DFT results

Task: estimate the r2SCAN+rVV10 result for Ba2GaGeN (P21/m).
Answer: formation enthalpy -0.8 eV atom⁻¹

Q: What does DFT-r2SCAN give for Li4MgRh3O8 (R-3m)?
A: The formation enthalpy is -1.7 eV atom⁻¹.

Task: estimate the r2SCAN+U+rVV10 result for the rubidium copper manganese chloride Rb2CuMnCl5 (Cmc21).
Answer: formation enthalpy -1.7 eV atom⁻¹

Task: estimate the r2SCAN+rVV10 result for intermetallic La2In3Bi3 (Pmmm).
Answer: formation enthalpy -0.6 eV atom⁻¹

Q: What does DFT-r2SCAN give for intermetallic Zr3Ga (Pm-3n)?
A: The formation enthalpy is -0.3 eV atom⁻¹.

Q: What does DFT-r2SCAN give for the strontium platinum oxide Sr2Pt7O18 (P-1)?
A: The formation enthalpy is -1.0 eV atom⁻¹.

Q: What does DFT-r2SCAN give for intermetallic La2YCo2 (C2/c)?
A: The formation enthalpy is 0.0 eV atom⁻¹.

Q: What does DFT-r2SCAN give for the rubidium scandium fluoride Rb3Sc2F9 (R-3c)?
A: The formation enthalpy is -3.8 eV atom⁻¹.